First-principles data

a Si dangling bond (backed by three Si) near the interface of Si2N2O on Si(001), 1.0 Å into the Si from interface 2, total charge 0, reaction: Si• + H2 → Si-H + H / RPBE (remark: one path at one site in one model; the released atom ends up bonded, not free; an end point may not be fully relaxed; the path dips below its end; the same calculation in HSE06 missed its lab check) / energy of the final state relative to the neutral dangling bond alone and H2 in the gas 0.83 eV
Si dangling bond backed by two Si and one Ge near the interface of the HfO2/SiO2 stack on Si0.5Ge0.5(001) strained to Si, 0.6 Å into the Si0.5Ge0.5 from interface 4, the lower (001) face of Si0.5Ge0.5 against SiO2, total charge 0, reaction: Si• + H2 → Si-H + H / HISS (remark: one path at one site in one model; the released atom ends up bonded, not free; the products have a lower arrangement; the same calculation in HSE06 missed its lab check) / energy of the final state relative to the neutral dangling bond alone and H2 in the gas 0.59 eV
near-interface C dangling bond with three Si neighbours in SiO2 on the polar 4H-SiC surfaces, 0.8 Å into the 4H-SiC from interface 2, the C face, (000-1), of 4H-SiC against SiO2, total charge 0, reaction: C• + H2 → C-H + H / RPBE (remark: one path at one site in one model; the products have a lower arrangement; the same calculation in HSE06 missed its lab check) / energy of the final state relative to the neutral dangling bond alone and H2 in the gas 0.86 eV
three-Ga-backed N dangling-bond trap near SiO2 on polar-face GaN, 1.0 Å into the GaN from interface 2, the N face, (000-1), of GaN against SiO2, total charge 0, reaction: N• + H2 → N-H + H / HSE06 (remark: one path at one site in one model; the products have a lower arrangement; not checked against measurements) / energy of the final state relative to the neutral dangling bond alone and H2 in the gas 0.16 eV
dangling bond on an N atom bonded to three Ga, near the Al2O3–GaN(0001) interface, 1.1 Å into the GaN from interface 2, the N face, (000-1), of GaN against Al2O3, total charge 0, reaction: N• + H2 → N-H + H / r²SCAN (remark: one path at one site in one model; the released atom ends up bonded, not free; not checked against measurements) / energy of the final state relative to the neutral dangling bond alone and H2 in the gas -0.16 eV / reaction energy from separated reactants to separated products -0.12 eV
near-interface N dangling bond back-bonded to two Si for Si3N4 on polar Al0.25Ga0.75N faces, 3.3 Å into the amorphous Si3N4 from interface 2, the N face, (000-1), of Al0.25Ga0.75N against Si3N4, total charge 0, reaction: N• + H2 → N-H + H / r²SCAN (remark: one path at one site in one model; the released atom ends up bonded, not free; not checked against measurements) / energy of the final state relative to the neutral dangling bond alone and H2 in the gas -0.77 eV / reaction energy from separated reactants to separated products 0.41 eV
Si dangling bond with mixed back-bonding (two O, one Si) near SiO2-covered Si(001), model 2, 0.9 Å into the amorphous SiO2 from interface 1, total charge 0, reaction: Si• + H2 → Si-H + H / r2SCAN+rVV10 (remark: one path at one site in one model; the end is hardly a minimum; the same calculation in HSE06 missed its lab check) / energy of the final state relative to the neutral dangling bond alone and H2 in the gas 0.75 eV
near-interface N-Si2 dangling bond in the Si3N4/Si(001) system, 3.1 Å into the amorphous Si3N4 from interface 1, total charge 0, reaction: N• + H2 → N-H + H / LC-ωPBE (remark: one path at one site in one model; the products have a lower arrangement; not checked against measurements) / energy of the final state relative to the neutral dangling bond alone and H2 in the gas -0.18 eV
Si3≡C• dangling bond near the Al2O3/4H-SiC(0001) interface, 0.9 Å into the 4H-SiC from interface 2, the C face, (000-1), of 4H-SiC against Al2O3, total charge 0, reaction: C• + H2 → C-H + H / RPBE (remark: one path at one site in one model; the released atom ends up bonded, not free; the products have a lower arrangement; the same calculation in HSE06 missed its lab check) / energy of the final state relative to the neutral dangling bond alone and H2 in the gas 0.95 eV
a Si dangling bond (backed by two Ge and one Si) near the interface of HfO2/SiO2 on Si0.75Ge0.25(001) strained to Si, 0.6 Å into the Si0.75Ge0.25 from interface 4, the lower (001) face of Si0.75Ge0.25 against SiO2, total charge 0, reaction: Si• + H2 → Si-H + H / HSE06 (remark: one path at one site in one model; the released atom ends up bonded, not free; an end point may not be fully relaxed; the path dips below its end; this method missed its lab check) / energy of the final state relative to the neutral dangling bond alone and H2 in the gas 0.93 eV
dangling bond on an N atom bonded to three Ga, near the HfO2–GaN(0001) interface, 1.1 Å into the GaN from interface 2, the N face, (000-1), of GaN against HfO2, total charge 0, reaction: N• + H2 → N-H + H / RPBE (remark: one path at one site in one model; the released atom ends up bonded, not free; not checked against measurements) / energy of the final state relative to the neutral dangling bond alone and H2 in the gas 0.26 eV / reaction energy from separated reactants to separated products 0.27 eV
threefold-coordinated Si atom with one dangling bond and three N neighbours, near the interface between Si3N4 and the polar faces of GaN, 1.0 Å into the amorphous Si3N4 from interface 2, the N face, (000-1), of GaN against Si3N4, total charge 0, reaction: Si• + H2 → Si-H + H / LC-ωPBE (remark: one path at one site in one model; the products have a lower arrangement; not checked against measurements) / energy of the final state relative to the neutral dangling bond alone and H2 in the gas 0.52 eV